{"formula": "FeCo2Ni", "sg": "Cmmm", "xc": "MACE-MPA-0 (machine-learned potential)", "volume [Å^3/atom]": 11.2}
{"formula": "NaNbO3", "sg": "Amm2", "xc": "DFT-PBE", "remark": "doubtful", "harmonic mean of the directional hole effective masses [m_0]": 1.605}
{"formula": "Li3AsO4", "sg": "Pmn21", "case": "uniaxially strained by +2.4% along [001], zero transverse strain", "xc": "DFT (LDA)", "theoretical minimum vertical band gap [eV]": 4.089}
{"formula": "ordered Hf0.25Zr0.5Ti0.25O2", "sg": "Cm", "case": "under 12 GPa", "xc": "GLLB-SC", "harmonic mean of the directional hole effective masses [m_0]": 3.337}
{"formula": "SnSi2Ge3", "sg": "P3m1", "case": "+0.5% uniaxial strain along [0001]", "xc": "GFN1-xTB (tight binding)", "volume [Å^3/atom]": 24.7}
{"formula": "Cr2MnPt3Ni2", "sg": "Cmmm", "xc": "DFT (LDA)", "remark": "not the ground state; doubtful: it includes the strain energy of another functional's geometry", "E_form [eV atom⁻¹]": 0.00}
{"formula": "In2GaAlO6", "sg": "R3", "xc": "MACE-MPA-0 (machine-learned potential)", "single-crystal elastic constant C44 [GPa]": 73.60, "ν_H": 0.307, "polycrystalline longitudinal sound velocity [km s⁻¹]": 6.752, "polycrystalline shear wave velocity [km s⁻¹]": 3.560, "θ_D from the mean sound velocity [K]": 529.9}
{"formula": "Sr4In2PN", "sg": "Amm2", "xc": "DFT-PBEsol", "remark": "doubtful: the average over energy may be far from the value at the Fermi level itself, and can even change the other way", "mean density of states in a window of roughly ±0.2 eV centred on E_F [states/eV per atom]": 0.488}
{"formula": "Pt3NiGe2Si2", "sg": "Pm", "xc": "SevenNet-0 (machine-learned potential)", "volume [Å^3/atom]": 15.3}
{"formula": "CdF2", "case": "2D form, strained +3% along both in-plane axes", "xc": "DFT-HSE06", "VBM depth below vacuum [eV]": 10.07}
{"formula": "Hf3ZrS6Se2", "sg": "Pm", "case": "+1.5% biaxial strain in the (001) plane", "xc": "DFT (LDA)", "volume [Å^3/atom]": 21.6}
{"formula": "HfPtS4", "sg": "P2/m", "case": "+1.6% biaxial strain in the (001) plane, other dimensions held", "xc": "GW (G0W0 from LDA)", "theoretical minimum vertical band gap [eV]": 1.573}